Calculated properties

Formula	Symmetry	Case	Method	Remark	Result
SnGe2Pb2	Cm	-	PET-MAD-S 1.6 (machine-learned potential)	without LO-TO splitting	highest Γ-point phonon frequency 240 cm^-1
ZnAgAsO4	Cmcm	-	DFT-PBEsol	-	lowest zone-centre optic mode frequency (negative when imaginary) 27.55 cm^-1
Ni2AgGa2	P-3m1	-	r2SCAN-L	-	calculated energy gap 0.00 eV
K2PtS2	Immm	+3% biaxial strain in the (010) plane	M06	-	calculated smallest valence-to-conduction band gap at the same k-point 3.981 eV
SrGaAlTe2S2	Pnc2	-	optB88-vdW	-	formation energy per atom -1.17 eV/atom
In3Ga5Se5S3	P3m1	at 2 GPa	r2SCAN+D3(BJ)	-	ΔV/V -5.575 %
Hf2H4SeS3	Cm	-	HSE06+D3(BJ)	-	shear modulus (VRH average) 15.35 GPa; modulus of elasticity (Hill average) 36.88 GPa; Poisson's ratio (Hill) 0.201; isotropic aggregate VP 2.933 km/s; transverse acoustic velocity vT in polycrystalline form 1.794 km/s; elastic Debye temperature θD 222.3 K
SnGe	P3m1	at 4.5 GPa	GFN1-xTB (tight binding)	without LO-TO splitting	highest Γ-point phonon frequency 265 cm^-1
1T-silicon ditelluride	P-3m1	+1% uniaxial strain along [11-20]	HSE06+D3(BJ)	doubtful	density of states N(E) averaged over approximately EF ± 0.2 eV 0.309 states/eV per atom
Cs3RbAu2As2	Pm	on the lattice of Cs3RbAu2Sb2	DFT-r2SCAN	-	avg. NN distance rNN 3.129 Å; mean bond length between the As site and its 2 nearest neighbours 2.509 Å
Cd5SSe4	R3m	-	PET-OMat-S (machine-learned potential)	-	bulk modulus 46 GPa
MgZnO2	P4/nmm	+3% uniaxial strain along [100]	rigid-ion Morse (force field)	-	strain energy 6.571 meV atom⁻¹; axial stress under uniaxial loading (tensile positive) 7.380 GPa